H at an O vacancy near the interface of SiO2 with relaxed Si0.5Ge0.5(001), 0.0 Å into the amorphous SiO2 from interface 1 by DFT-r2SCAN (remark: one site in one model; shallow levels aren't counted) → stable charge with the Fermi level at the VBM of Si0.5Ge0.5 1 e, stable charge with the Fermi level at the CBM of Si0.5Ge0.5 -1 e